{"compound": "W at the Σ11 (332)[1-10] symmetric tilt grain boundary in bcc Mo", "system": "areal solute density 1/0.93 nm⁻²", "method": "DFT-r2SCAN", "remark": "not checked against measurements", "E_seg^FS (substitutional site in bulk Mo → most stable site on either fracture surface, negative = bound) [eV]": 0.01}